According to HSE12, ordered Zn0.5Hg0.5GeP1.5As0.5 [P1] (remark: doubtful: it includes the strain energy of another functional's geometry) has an energy of mixing from Hg2Ge2P3As and Zn2Ge2P3As in the C2 structure of 4.246 meV/atom.